First-principles data

With r2SCAN, we obtain for Sc2NaInSe4 (#10) a volume of 24.4 Å³ per atom.

With r2SCAN, we obtain for TaCr2AlC2 (#194) a volume of 11.8 Å³ per atom.

With PET-OMat-S (machine-learned potential), we obtain for CaMn2Sb2 (#164) (remark: not the ground state; doubtful: it relaxed to a cell whose proportions differ from the given one's by over 8%) a volume of 26.7 Å³ per atom.

Calculations on Zn3InAlS6 (#146) with r2SCAN yield a volume of 21.5 Å³ per atom.

Calculations on MgLa3N (Pmmm) with PBEsol yield a volume of 26.8 Å³ per atom.

Calculations on ZrMn6GaPb5 (#187) with PBEsol (remark: not the ground state) yield a volume of 17.4 Å³ per atom.

Calculations on Al2In2NPAs2 (#39) with PBEsol yield a volume of 21.1 Å³ per atom.

Calculations on Nb2In (#63) with MACE-MPA-0 (machine-learned potential) yield a volume of 19.4 Å³ per atom.

Calculations on RbOsF6 (#166) with PET-OMat-S (machine-learned potential) yield a volume of 18.0 Å³ per atom.

Calculations on Pb5STe4 (#166) with r2SCAN yield a volume of 33.1 Å³ per atom.

Calculations on Ba3SiSe (#74) with vdW-DF-C09 yield a volume of 41.6 Å³ per atom.

With rev-vdW-DF2, we obtain for SnMo2S5Te (P3m1) a volume of 20.4 Å³ per atom.